Computed values

According to r²SCAN, a Ga atom (bonded to 4 O; 3.01 Å from the defect) at an O vacancy (charge +2; the missing O was bonded to 1 In and 2 Ga; nearest metals In at 2.0 Å, Ga at 2.7 Å, Ga at 3.0 Å, Ga at 3.2 Å and Ga at 3.7 Å) in amorphous InGaZnO4 of low density (4.75 g/cm³) (remark: such values missed their lab check; a learned potential made the glass; includes a lasting rearrangement of the glass) has a ⁷¹Ga quadrupole coupling constant (C_Q) of 27.9 MHz and a quadrupolar asymmetry parameter η_Q of 0.43.
At the r²SCAN+rVV10 level, BCl3 on a-SiO2 with 2.1 OSiMe3 and 2.1 OH per nm² (coverage 0.69 per nm², reacted: split into BCH3Cl2 (with CH3 from the surface, unbound) and Cl (on Si), 1 B-Cl bond opened) (remark: not checked against measurements; one small patch, and a learned potential made the glass; the surface is metastable, as it has a lower form; other products may be lower) shows a reaction energy for chemisorption from the gas, with reaction at the surface (negative = exothermic) of -0.95 eV.